First-principles data

Within r2SCAN+rVV10, PtSiS (space group Pca21) is found to have a K0 of 162 GPa. Sc2Ta4Al7 (space group R-3m) was studied in r2SCAN meta-GGA, where its K0 equals 133 GPa. GdCd7Zn8AsTe7Se8 (space group Cm) was studied in r2SCAN+rVV10, where its K0 equals 45 GPa. Ta3VP4 (space group Pmm2) was studied in r2SCAN meta-GGA, where its K0 equals 205 GPa.